With PBEsol, we obtain for Lu2ScAlO6 (C2/m) a calculated Eg (direct) of 3.849 eV.
Calculations on a sheet of Sn2SeTe (-1% biaxial strain in its plane) with GW (G₀W₀@r2SCAN) yield a calculated Eg (direct) of 1.537 eV.